Simulation summary

| Compound | Symmetry | System | Method | Remark | Result |
|---|---|---|---|---|---|
| bare CoSi2(111) slab whose topmost trilayer is Si–Co–Si | - | C atom (bonded to 4 Si of the surface) of reacted CF (split into C (on Si) and F (on Si)), coverage 0.91 per nm² | RPBE ΔSCF on r²SCAN+rVV10 geometries | its lab check passed, but had no case like this; other products may be lower | core-level C 1s binding energy (from the Fermi level, calibrated to one measured line) 282.70 eV |
| α-cristobalite SiO2(101) with 4.9 single silanols per nm² | - | recoil ejection of Si(OH) from the surface, kick along the outward normal to the group Si(OH) as a whole, which has 3 Si-O bonds to the surface and whose Si lies 1.59 Å below the highest atom, 1.63 nm² cell at 0 K, one trajectory after a recoil of 25.19 eV | r²SCAN molecular dynamics | - | kinetic energy of the Si(OH) along the normal (at 5.23 fs) 22.18 eV; kinetic energy of the Si(OH) along the normal (at 10.66 fs) 16.55 eV; kinetic energy of the Si(OH) along the normal (at 17.54 fs) 10.91 eV; kinetic energy of the Si(OH) along the normal (at 25.41 fs) 7.57 eV; kinetic energy of the Si(OH) along the normal (at 34.8 fs) 5.54 eV; kinetic energy of the Si(OH) along the normal (at 45.87 fs) 4.28 eV |
| amorphous InGaZnO4 of low density (5.24 g/cm³) | - | O atom (bonded to 3 In and 1 Zn; 3.80 Å from the defect) at an O vacancy holding one H (charge +1; as H on metal; the missing O was bonded to 2 In and 1 Zn; nearest metals In at 2.0 Å, In at 2.1 Å, Zn at 2.2 Å, Zn at 3.1 Å and Ga at 3.2 Å) | LAK on r²SCAN geometries | such values missed their lab check; a learned potential made the glass | quadrupole coupling C_Q of ¹⁷O 3.65 MHz |
| reaction Mo(C6H6)2* → Mo(cyclo[CCHCHCHCHCH])(C6H6)* + H* on Mo(110) precovered with 9.1 NH per nm² | - | 1.75 nm² cell | harmonic transition-state theory on r²SCAN+rVV10//rev-vdW-DF2 | the same calculation in rev-vdW-DF2 missed its lab check on clean surfaces' barriers; the layer rearranges into a higher form than its reference, and a lower one may exist; the barrier may be too high, as the path starts above the reactants' lowest state; may be too fast, as any rise to the separated fragments isn't counted | log10 of the forward rate constant in s⁻¹ (200 °C) 3.3; log10 of the forward rate constant in s⁻¹ (300 °C) 5.0; log10 of the forward rate constant in s⁻¹ (400 °C) 6.2 |
| *CHC(CF3)O + *O → *CC(CF3)O + *OH on Ru(0001) | - | - | RPBE//rev-vdW-DF2 | not checked against measurements | reaction energy (each species adsorbed separately) 0.54 eV |
| an isolated pair of neutral Nb and Sb atoms | - | lowest electronic state found, relative to the separate atoms | scalar-relativistic Hartree-Fock | not checked against measurements | interaction energy (0.35 Å apart) 8289.5 eV; interaction energy (0.4 Å apart) 5686.0 eV; interaction energy (0.45 Å apart) 4069.5 eV; interaction energy (0.5 Å apart) 3020.2 eV; interaction energy (0.6 Å apart) 1749.1 eV; interaction energy (0.7 Å apart) 1026.8 eV |
| Si44N62H26 model of a-SiN:H with 20% hydrogen content | - | reaction Si-H + H2O → Si-OH + H2 of one molecule with one Si-H bond, at one 1.48 Å bond picked as typical, with the attacked Si bonded to H at 1.48, N at 1.74, N at 1.75 and N at 1.78 Å, and the leaving H to 1 Si | r²SCAN+rVV10 | the glass is a bond-switching model | zero-point correction to the energy of the molecule beside the bond before it reacts (relative to the free gas and the empty glass) 0.08 eV; zero-point correction to the transition-state energy (relative to the free gas and the empty glass) -0.04 eV; zero-point correction to the reaction energy (from the free gas and the empty glass, with the by-product removed to the gas) -0.15 eV |
| dissociation of adsorbed CH3N(CH)CH3 into adsorbed CH3N(C)CH3 and H on W(110) | - | - | optB88-vdW//rev-vdW-DF2 | not checked against measurements | reaction energy (each species adsorbed separately) -0.57 eV |
| tetragonal GeSi3 | P-4m2 | substitutional W on the Ge site (W_Ge), an ordered alloy, with the pure elements as reservoirs | rev-vdW-DF2 with HSE06 band edges | not checked against measurements | formation energy with Fermi level in mid gap 3.64 eV; most stable charge with Fermi level in mid gap 0.00 e |
| silicon | - | substitutional In atom complexed with Li in an interstitial position (In_Si–Li_i), in its lowest form at each charge | DD-r²SCAN | - | relaxation volume (charge 0) 16.8 Å³; slope of the formation energy with tensile biaxial strain in the (001) plane (charge 0) -131 meV/%; slope of the formation energy with tensile strain under uniaxial stress along [110] (charge 0, minimum over orientations) -70 meV/%; slope of the formation energy with tensile strain under uniaxial stress along [110] (charge 0, maximum over orientations) -53 meV/% |
| CH2CH(O)CHC adsorbed on Ir(111) | - | - | rev-vdW-DF2 | - | shortest bond from adsorbate C to surface Ir 2.00 Å; shortest bond from adsorbate O to surface Ir 1.97 Å; longest C-C bond length within the adsorbate 1.55 Å; longest C-H bond length within the adsorbate 1.11 Å; C-O bond length within the adsorbate 1.40 Å |
| (0001) face of 4H-SiC with one hydrogen atom bonded to every surface silicon atom | - | etch step (*C)3SiH + H(g) → (*C)2SiH2 + *C• (H• breaking the Si-C back bond, from the Si side), 0.98 nm² cell | r²SCAN+rVV10 | on the hexagonally stacked one of this polytype's two terraces | zero-point correction to the activation barrier (from the adsorbed state) 0.13 eV; zero-point correction to the transition-state energy (relative to the separated reactants) 0.13 eV; zero-point correction to the adsorption energy before reaction 0 eV; zero-point correction to the reaction energy (from the separated reactants to the product) 0.19 eV |